Task: estimate the r2SCAN+rVV10 result for a stack of MoSe2, WSe2 and WSe2 (bottom to top) in AbA BaB CbC stacking (sites lettered from the bottom, anions in capitals, strained to a common lattice) (remark: not checked against measurements).
Answer: fraction of the CBM probability density in layer 2 from the bottom 0.00 % and fraction of the CBM probability density in layer 3 from the bottom 0.00 %

Task: estimate the HSE06 on r2SCAN+rVV10 geometries result for a stack of MoS2, WS2 and MoS2 (bottom to top) in AbA BaB AbA stacking (sites lettered from the bottom, anions in capitals, strained to a common lattice) (remark: not checked against measurements).
Answer: fraction of the CBM probability density in layer 2 from the bottom 0.00 % and fraction of the CBM probability density in layer 3 from the bottom 50 %